P6222 TaGe2(0001) on R-3m MgB9N(0001) | r2SCAN+rVV10 with HSE06 band edges (remark: this method failed a lab check: a barrier's change between two metals on one substrate) | electron injection barrier: 1.14 eV | hole injection barrier: 1.21 eV
In(101) on NaCl(001) (rock salt structure) | r2SCAN+rVV10 with HSE06 band edges | electron injection barrier: 2.73 eV
monolayer InSe on Tl(0001) | r2SCAN+rVV10 with HSE06 band edges (remark: this method failed a lab check: a barrier's change between two contacts, against spectra) | electron injection barrier: 0.057 eV | hole injection barrier: 2.355 eV
film of TiC on AlN (10-10) | r2SCAN with HSE06 band edges (remark: this method failed its lab check) | electron injection barrier: 2.13 eV | hole injection barrier: 3.48 eV
interface between Ca0.6Al0.4O1.2 and GaN | r2SCAN with hybrid band edges (remark: a learned potential made the glass; this method failed a lab check: barrier for electrons) | CBO (Ca0.6Al0.4O1.2 relative to GaN): 1.582 eV
film of YPt3 on GaP (001) | r2SCAN with HSE06 band edges (remark: this method failed its lab check) | electron injection barrier: 1.19 eV | hole injection barrier: 1.05 eV
film of CoSi2 on 3C-SiC (110) | r2SCAN with HSE06 band edges (remark: this method failed its lab check) | electron injection barrier: 0.53 eV | hole injection barrier: 1.69 eV [observed: CoSi2 on SiC: Schottky barrier for electrons = 1.05 eV (n-type, lightly doped), Schottky barrier for holes = 1.9 eV (p-type, lightly doped)]
HfSi on Si(111), with segregated Al | r2SCAN with HSE06 band edges (remark: this method failed its lab check) | electron injection barrier: 0.64 eV | hole injection barrier: 0.47 eV
Cr2AlC (0001)/La2O2Se (01-11) stack | r2SCAN+rVV10 with HSE06 band edges (remark: this method failed a lab check: a barrier's change between two metals on one substrate) | electron injection barrier: 0.67 eV | hole injection barrier: 2.59 eV
film of Ru on H-terminated diamond (110) | r2SCAN with HSE06 band edges (remark: this method failed its lab check) | electron injection barrier: 4.91 eV | hole injection barrier: 0.39 eV
film of Cu on Ge (111) | r2SCAN with HSE06 band edges | electron injection barrier: 0.56 eV | hole injection barrier: 0.09 eV [observed: Cu on Ge: Schottky barrier for electrons = 0.5 eV (300 K, n-type, highest reported value)]
film of Ta2B on SiGe (001) | r2SCAN with HSE06 band edges (remark: this method failed its lab check) | electron injection barrier: 0.54 eV | hole injection barrier: 0.49 eV
VRh3 (110)/CuGaS2 (110) stack | r2SCAN+rVV10 with HSE06 band edges (remark: this method failed a lab check: a barrier's change between two metals on one substrate) | electron injection barrier: 1.15 eV | hole injection barrier: 1.03 eV
film of TiPdGe on 6H-SiC (000-1) | r2SCAN with HSE06 band edges (remark: this method failed its lab check) | electron injection barrier: 0.36 eV | hole injection barrier: 2.55 eV
Ti (0001)/SnO (001) | r2SCAN+rVV10 with HSE06 band edges | electron injection barrier: -0.09 eV
film of WGe2 on ZnSe (001) | r2SCAN with HSE06 band edges (remark: this method failed a lab check: a barrier's change between two contacts on one III–V crystal; this method failed a lab check: a barrier's change between two nitrides or other such compounds on Si or Ge) | electron injection barrier: 1.19 eV | hole injection barrier: 1.10 eV
Ru (10-11)/HfSe3 (001) stack | r2SCAN+rVV10 with HSE06 band edges (remark: this method failed a lab check: a barrier's change between two metals on one substrate) | electron injection barrier: 0.15 eV | hole injection barrier: 0.68 eV
Pd (001)/BeAl2O4 (100) | r2SCAN+rVV10 with HSE06 band edges | electron injection barrier: 5.70 eV
film of Ir on AlN (10-10) | r2SCAN with HSE06 band edges (remark: this method failed its lab check) | electron injection barrier: 3.31 eV | hole injection barrier: 2.30 eV
film of YSi on Si (110) | r2SCAN with HSE06 band edges (remark: this method failed its lab check) | electron injection barrier: 0.54 eV | hole injection barrier: 0.58 eV
film of Pt2Si on Si (001), with N segregated at the interface | r2SCAN with HSE06 band edges (remark: this method failed its lab check) | electron injection barrier: 0.70 eV | hole injection barrier: 0.42 eV
NiSi2 (111)/SrCaGe (100) stack | r2SCAN+rVV10 with HSE06 band edges (remark: this method failed a lab check: a barrier's change between two metals on one substrate) | electron injection barrier: 0.64 eV | hole injection barrier: 0.22 eV
film of Ni4B3 on Si (110) | r2SCAN with HSE06 band edges (remark: this method failed its lab check) | electron injection barrier: 0.54 eV | hole injection barrier: 0.57 eV
film of Ti3Ga on AlGaN2 (0001) | r2SCAN with HSE06 band edges (remark: this method failed its lab check) | electron injection barrier: 1.21 eV | hole injection barrier: 2.98 eV